First-principles data

Calculations on C$_2$HfIn$_2$V$_3$ [P3m1] with hybrid DFT (HSE06) (remark: doubtful: it includes the strain energy of another functional's geometry) yield a formation energy of -0.50 eV/atom.
With optB88-vdW, we obtain for Heusler HfPd2Sn [Fm-3m] (remark: doubtful: it includes the strain energy of another functional's geometry) a formation energy of -0.58 eV/atom.
Calculations on GeMoRu [P$\bar{6}$m2] with r²SCAN+D3(BJ)+SOC (remark: doubtful: it includes the strain energy of another functional's geometry) yield a formation energy of -0.15 eV/atom.
Calculations on Au$_4$InPd [C2/m] with DFT (PBEsol) yield a formation energy of -0.18 eV/atom.
With SCAN+rVV10, we obtain for CaCuO$_2$ [Cmmm] (remark: doubtful: it includes the strain energy of another functional's geometry) a formation energy of -2.00 eV/atom.
With DFT (PBEsol), we obtain for C$_5$Ta$_4$Ti [Immm] a formation energy of -0.75 eV/atom.
Calculations on C$_6$Hf$_3$Nb$_2$Ta [C2/m] with PET-MAD-S 1.6 (machine-learned potential) yield a formation energy of -0.94 eV/atom.
Calculations on AuMg$_6$Zn [I4/mmm] with MACE-MPA-0 (machine-learned potential) yield a formation energy of -0.18 eV/atom.
With hybrid DFT (HSE06), we obtain for PbRaTeO6 [#149] a formation energy of -1.45 eV/atom.
With SevenNet-l3i5 (machine-learned potential), we obtain for FeMn$_2$Ni [I$\bar{4}$m2] (remark: doubtful: it relaxed to a cell whose proportions differ from the given one's by over 8%) a formation energy of -0.04 eV/atom.
Calculations on Cd$_4$SSe$_3$TeZn [C2] with DFT (PBEsol) yield a formation energy of -0.54 eV/atom.
With MACE-MPA-0 (machine-learned potential), we obtain for Cu$_4$Hg$_2$SSeSn$_2$Te$_6$ [Cm] a formation energy of -0.20 eV/atom.